| formula | system | theory | remark | Δns in the atomic sphere relative to the same atom without the defect |
|---|---|---|---|---|
| a-InGaZnO4 at a low density of 5.53 g/cm³ | Zn atom (with a share of the trapped electrons; neighbours O at 1.96, 2.09 and 2.34 Å; nearest metal Zn at 2.49 Å; 2.47 Å from the defect) at interstitial H (charge -1; as a hydroxyl; nearest metals Ga at 2.4 Å, Zn at 2.5 Å, Zn at 2.5 Å, Zn at 2.9 Å and Ga at 3.1 Å) | r²SCAN | a learned potential made the glass; it may ionize in a larger cell; metals trap two of the electrons, and in HSE06 such forms are almost never as stable as charge +1; includes a lasting rearrangement of the glass | 0.11 |